monoclinic Al₇BN₈ (Cm), point defect Mo_Al, alloy with ordered site occupancy, 4b crystallographic site with 4 adjacent nitrogen atoms, 1.90 Å away on average by r²SCAN (remark: this charge state isn't settled) -> shortest Mo–N bond length, q = 0 1.99 Å, distance of the Mo atom from the lattice site, charge 0 0.22 Å, shortest Mo–N bond length, q = -1 2.05 Å, distance of the Mo atom from the lattice site, charge -1 0.29 Å